Simulation summary

Formula	Space group	Case	Method	Remark	Mean electron mass [electron masses]
rhombohedral CuScO2	-	+1.5% (0001) biaxial strain	PBEsol+U	-	0.78
TiZr3O8	P-43m	-	r2SCAN+rVV10	doubtful	2.02